Simulation summary

HSE gives WFePt6 (P4/mmm) a density of states within about 0.4 eV of the Fermi level of 0.539 states/eV per atom, a spin polarisation near the Fermi level of 3.25 % and a largest spin moment on one atom of 3.716 μB.
r²SCAN predicts that rhombohedral thallium manganese tin fluoride (Tl<sub>4</sub>MnSnF<sub>12</sub>) (R-3m) (+0.5% biaxial strain parallel to (0001)) has a hole mass (harmonic mean over directions) of 2.152 m_e, a largest spin moment on one atom of 2.768 μB, an energy relative to the unstrained cell of -0.095 meV/atom and a mean in-plane stress, positive in tension of 0.140 GPa.